DFT results

According to r2SCAN+rVV10 with HSE06 band edges, the monoclinic NiWO4(010)/SiO2(101) [I-42d] interface has a valence offset (film less substrate) of 1.21 eV and a conduction offset (film less substrate) of -2.73 eV.
According to r²SCAN, Mn3Fe2B2 (I41/amd) has a volume of 10.0 Å³ per atom.